First-principles data

| Compound | Symmetry | System | Method | Result |
|---|---|---|---|---|
| In5Ge | Cmmm | on the lattice of In5Sn | r2SCAN+SOC | calculated Eg 0.0 eV |
| NbAlO4 | Cmmm | cell parameters taken from TiNbO4 | r²SCAN | ⟨dNN⟩ 1.973 Å; average distance from the Al site to its 6 nearest neighbors 1.990 Å |